Simulation summary

Within HSE06@PBE, Hf2Se3S3 (space group Pm) is found to have a computed direct band gap of 0.900 eV.

monoclinic magnesium beryllium oxide (MgBe$_{3}$O$_{4}$) (space group Cm) was studied in DFT (PBE), where its computed direct band gap equals 5.486 eV.